Simulation summary

crystal & case & theory & remark & avg. bond length (stretching bonds) [Å] \\
\hline
bare Ru(0001) & band of the W-F stretch of F bonded to W (one mode per cell) at the reacting site after the step WF4* → WF3* + F* (earlier: WF6 dissociates at its bond to F, then the fragment gives F to the face), 1.0 nm² cell & PBEsol & the product may have lower forms & 1.882 \\